{"formula": "(110) orthorhombic Pt3 Rh1 V2 surface", "sg": "Pmm2", "case": "4.4 Å film", "xc": "PBEsol", "work function φ [eV]": 5.13}
{"formula": "(100) tetragonal Co5 Ga2 Mn1 surface", "sg": "I4/mmm", "case": "6.0 Å film", "xc": "r2SCAN", "surface energy per unit area [J/m^2]": 1.90}